[MS0] MgTe3Zn2(100) slab (I-4m2, no. 119), 10.9 Å thin film: ionization energy = 5.52 eV
[PBEsol] tetragonal scheelite BiVO4 (I41/a), (101) surface, 9.3 Å film: ionization energy = 6.07 eV
[r2SCAN] K2Se3Te(001) slab (P21/c, no. 14), 12.5 Å thin film: ionization energy = 5.47 eV
[HSE06+D3(BJ)] BiSb5Se6Te3 (Cm, no. 8), 2D form, 2-layer stack: ionization energy = 5.60 eV
[PBEsol] Cl4Cs2I2Pd(100) slab (I4/mmm, no. 139), 4.0 Å thin film: ionization energy = 6.09 eV
[optB88-vdW] LiNaTe2Zn(11-20) slab (P3m1, no. 156), 6.6 Å thin film: ionization energy = 5.22 eV
[TASK] strontium selenite(001) slab (P21/m, no. 11), 18.7 Å thin film: ionization energy = 5.67 eV
[HSEsol] Ba2Br2CN2(010) slab (C2/m, no. 12), 6.9 Å thin film: ionization energy = 5.26 eV
[r2SCAN] alpha-CsReO4 (I41/amd), (001) surface, 7.3 Å film: ionization energy = 7.60 eV
[r2SCAN] H6IrNaRa(110) slab (F-43m, no. 216), 11.2 Å thin film: ionization energy = 4.56 eV
[LDA] HgMgS4Zn2(11-20) slab (R3m, no. 160), 3.9 Å thin film: ionization energy = 6.42 eV
[LDA] HfO6ScTa(100) slab (P42nm, no. 102), 4.8 Å thin film: ionization energy = 7.94 eV
[r2SCAN+D3(BJ)] CdK2S4Sn(100) slab (C2, no. 5), 17.7 Å thin film: ionization energy = 6.09 eV
[PBEsol] S5SeSr6(010) slab (C2/m, no. 12), 19.1 Å thin film: ionization energy = 4.08 eV
[SG4] Al2AsInSb2(100) slab (Imm2, no. 44), 10.8 Å thin film: ionization energy = 4.87 eV
[HSE06] Al2AsSb (Pmc21), (010) surface, 7.2 Å film: ionization energy = 5.16 eV
[HISS] GdIS, Bi-for-S substitution (Bi_S) in a sheet, substitution level 1/12 (remark: doubtful): ionization energy = 6.40 eV
[r2SCAN] GaO3V(110) slab (Cmcm, no. 63), 9.0 Å thin film (remark: not the ground state; doubtful: the cell's symmetry or starting geometry may have kept it from a lower structure): ionization energy = 5.40 eV
[rVV10] Cl2GeY2 (R-3m, no. 166), 2D form, number of layers: 1: ionization energy = 4.42 eV
[HSE03] AlAuS2(010) slab (P2/c, no. 13), 10.6 Å thin film: ionization energy = 5.76 eV
[LDA] SeTe2, neutral vacant Te site (Va_Te) (3-fold site) in a sheet, 48 atoms per supercell (remark: doubtful: the cells may differ in a second way, such as a distortion that only some of them made, so their differences needn't come from the stated change): ionization energy = 5.79 eV
[PBEsol] In2AlAsSb2 (I-4m2), (100) surface, 8.8 Å film: ionization energy = 4.72 eV
[r2SCAN] HgO2Sr, film with its surfaces parallel to the (11-20) planes, film thickness ~12 Å: ionization energy = 4.59 eV
[TPSS] Al2Mg2S2Se3, neutral vacant Se site (Va_Se) (3-fold site) in a sheet, 36 atoms per supercell: ionization energy = 4.87 eV
[r2SCAN] Hf3Se6Te2Zr (Cm, no. 8), 2D form, number of layers: 1: ionization energy = 5.25 eV
[BEEF-vdW] HfLa2MgO6(11-20) slab (R-3, no. 148), 5.7 Å thin film: ionization energy = 5.80 eV
[HISS] Cu2O (P43212), (100) surface, 3.7 Å film (remark: doubtful: a label or description may not fit the structure that was computed): ionization energy = 6.50 eV; vs measured: Cu2O (Pn-3m): ionisation energy = 5.4 eV
[HSE12] SrInAlTe4 (P4/nbm), (100) surface, 4.1 Å film: ionization energy = 6.11 eV
[HSE06] AlAs3BGa(100) slab (Imm2, no. 44), 11.3 Å thin film: ionization energy = 5.05 eV
[HSE06] Ca4O5Sr(010) slab (C2/m, no. 12), 3.4 Å thin film: ionization energy = 4.50 eV
[PBEsol] iron(II) diphosphate(010) slab (C2/m, no. 12), 12.0 Å thin film: ionization energy = 4.58 eV
[PBEsol] B4PAs2Sb (R3m), (11-20) surface, 8.5 Å film (remark: doubtful: the cell isn't fully relaxed): ionization energy = 5.05 eV